First-principles data

Compound, Theory, Remark, Result
Sb on W's site in free-standing monolayer 2H-WSe2, r2SCAN+rVV10, "a lower bound, as the guest's own compounds aren't counted; not checked against measurements", "uncharged-defect formation energy (W-rich, μ_Sb from solid Sb) 4.64 eV; uncharged-defect formation energy (Se-rich, μ_Sb from solid Sb) 3.02 eV"
substitutional defect Mo_S in an unsupported 2H-WS2 sheet one monolayer thick, HSE, "a lower bound, as the guest's own compounds aren't counted; not checked against measurements", "formation energy of the neutral defect, W-rich, relative to body-centred cubic Mo 3.93 eV; formation energy of the neutral defect, S-rich, relative to body-centred cubic Mo 5.30 eV"
Ta on Mo's site in free-standing monolayer MoS2 (2H) under 2% biaxial tension, HSE, "a lower bound, as the guest's own compounds aren't counted; not checked against measurements", "formation energy of the neutral defect, Mo-rich, relative to body-centred cubic Ta -0.63 eV; formation energy of the neutral defect, S-rich, relative to body-centred cubic Ta -3.51 eV"
substitutional defect Cu_Se in an unsupported 2H-MoSe2 sheet one monolayer thick, HSE, "a lower bound, as the guest's own compounds aren't counted; not checked against measurements", "energy of formation when neutral, molybdenum-rich, taking copper from its fcc crystal 2.06 eV; energy of formation when neutral, selenium-rich, taking copper from its fcc crystal 3.22 eV"